Simulation summary

Q: What does rSCAN give for a 2D slab of GeGaSbTe$_{4}$ (biaxial strain ε$_{∥}$ = +3.6%)?
A: The computed bandgap is 0.3 eV.

Task: estimate the GW (G₀W₀@PBE) result for rock-salt CaO in Fm-3m.
Answer: computed bandgap 6.0 eV
Experimentally, it has a band gap of 6.9 eV (direct, optical).

Q: What does HSEsol give for GeSiO$_{4}$ in No. 44?
A: The computed bandgap is 6.2 eV.

Task: estimate the HSE06@PBE result for TaNbO5 in P21/m.
Answer: computed bandgap 4.1 eV

Q: What does rev-vdW-DF2 give for SnGe3Se4 in Pm (+1% uniaxial strain along [100])?
A: The computed bandgap is 0.7 eV.

Task: estimate the DFT (PBE) result for NaBiTi$_{2}$O$_{6}$ in No. 99 (biaxial ε$_{∥}$ = +1.5%, (001) plane).
Answer: computed bandgap 2.3 eV
In the lab, unstrained Na0.5Bi0.5TiO3 (alloy, R3c) shows an optical gap of 3.03 eV (ceramic, UV-visible).

Q: What does DFT-LDA give for GaAlAsSb in P3m1?
A: The computed bandgap is 0.3 eV.

Q: What does HSE06@PBE give for Ge2CO6 in C2 (+0.8% biaxial strain in the (001) plane)?
A: The computed bandgap is 5.7 eV.

Q: What does r2SCAN meta-GGA give for KLiPdBr4 in Pmmm?
A: The computed bandgap is 1.2 eV.

Q: What does PBE+D3(BJ) give for WMoSe$_{2}$Te$_{2}$ in No. 156?
A: The computed bandgap is 0.6 eV.

Q: What does HSEsol give for Mo$_{4}$Se$_{7}$Te in No. 6 (biaxial ε$_{∥}$ = +3%, (001) plane)?
A: The computed bandgap is 0.9 eV.

Q: What does DFT (PBEsol) give for In2GaAlSbAs3 in Cm (-4.5% uniaxial strain along [100]) (remark: doubtful: the gap is so narrow that the bands may be crossed or inverted)?
A: The computed bandgap is 0.0 eV.